Computed values

Calculations on Co3Ni8 (C2/m) with DFT-r2SCAN yield a single-crystal elastic constant C11 of 368 GPa, a single-crystal elastic constant C12 of 173 GPa, a single-crystal elastic constant C13 of 119 GPa, a single-crystal elastic constant C22 of 285 GPa, a single-crystal elastic constant C23 of 204 GPa and a single-crystal elastic constant C33 of 347 GPa.
Calculations on ScIn3S6 (P2_1/m) with DFT-r2SCAN yield a single-crystal elastic constant C46 of 5.5 GPa.
Calculations on MnSeF (P3m1) with r2SCAN+rVV10 yield a single-crystal elastic constant C11 of 99.8 GPa, a single-crystal elastic constant C12 of 53.7 GPa, a single-crystal elastic constant C13 of 18.1 GPa, a single-crystal elastic constant C33 of 32.9 GPa, a single-crystal elastic constant C44 of 6.4 GPa and a single-crystal elastic constant C14 of -1.1 GPa.
With r2SCAN+rVV10, we obtain for Cu2Au2Se7 (P-1) a single-crystal elastic constant C45 of 8.1 GPa, a single-crystal elastic constant C46 of -3.9 GPa and a single-crystal elastic constant C56 of -3.8 GPa.